First-principles data

| Crystal | Functional | Remark | Segregation energy relative to the same defect in bulk NiSi (negative = favourable) [eV] |
|---|---|---|---|
| diffusion of the pair of substitutional Cu and a vacancy on Ni sites along the (011) twin boundary in MnP-type NiSi | RPBE | not checked against measurements | -0.46 |